Computed values

interface-adjacent O vacancy for o-HfO₂(100) on a-Al₂O₃, 2.8 Å deep on the o-HfO₂ side of interface 2, site bound to 4 Hf; DFT (r2SCAN) (remark: one site in one model; shallow levels aren't counted; a nearby site is lower; a lower state of another sort isn't counted); stable charge state with the Fermi level at the VBM of orthorhombic HfO₂: 2 e; favored charge state at EF = EC of orthorhombic HfO₂: -2 e
interface-adjacent O vacancy for o-HfO₂(100) on a-SiO₂, 5.7 Å deep on the o-HfO₂ side of interface 2, site bound to 3 Hf; DFT (r2SCAN) (remark: one site in one model; shallow levels aren't counted; a nearby site is lower; a lower state of another sort isn't counted); stable charge state with the Fermi level at the VBM of orthorhombic HfO₂: 2 e; favored charge state at EF = EC of orthorhombic HfO₂: -2 e